SrLaInSiO6 [R3] by r²SCAN => heat of formation -2.92 eV/atom
NbZnGa2 [I4/mmm] by revTPSS => heat of formation -0.29 eV/atom
HfRuIrIn [P42/mmc] by r²SCAN => heat of formation -0.69 eV/atom
Ca2Mg12Mn4Rh9Pd8 [P-3m1] by r²SCAN => heat of formation -0.57 eV/atom
Ba4Sr4Ca4H5F19 [P-42m] by HSE => heat of formation -3.31 eV/atom
Li2FeAlO4 [Pc] by r2SCAN+U => heat of formation -2.47 eV/atom
ZnSn3O7 [P-1] by HSE => heat of formation -1.61 eV/atom
Lu4TaC4 [C2/m] by r²SCAN => heat of formation -0.56 eV/atom
(H3O)2(NO2)(NO3)3 [P21] by r2SCAN+rVV10 => heat of formation -0.57 eV/atom
Mg5Tl2In12Si5As4P20 [I-4] by r²SCAN => heat of formation -0.39 eV/atom
Sr2AgTcO6 [P2_1/c] by r²SCAN => heat of formation -2.03 eV/atom
Mg2CdS3 [Cmc2_1] by r2SCAN+rVV10 => heat of formation -1.37 eV/atom
InTeCl (indium telluride chloride) [P2_13] by r2SCAN+rVV10 => heat of formation -0.83 eV/atom
Ba2YBiO6 [R-3] by HSE => heat of formation -2.47 eV/atom
RaSmCdPSe2 [Cmcm] by r2SCAN+rVV10 => heat of formation -1.63 eV/atom
Al3VO6 [Pc] by r2SCAN+U => heat of formation -3.14 eV/atom
Mg3WN4 [P2/c] by HSE => heat of formation -0.82 eV/atom
CaCuN [P42/mmc] by r²SCAN => heat of formation -0.66 eV/atom
Bi2NiO6 [P321] by r2SCAN+U => heat of formation -0.99 eV/atom
AlHfF7 [Pnma] by r²SCAN => heat of formation -3.94 eV/atom
MoTeSe [P-6m2] by r2SCAN+rVV10 => heat of formation -0.50 eV/atom
Ta4CN3 [C2] by r²SCAN => heat of formation -1.09 eV/atom
NbMn6FeAs2 [P4mm] by r²SCAN => heat of formation -0.21 eV/atom
Rh2HfGe [I4/mmm] by r²SCAN => heat of formation -0.84 eV/atom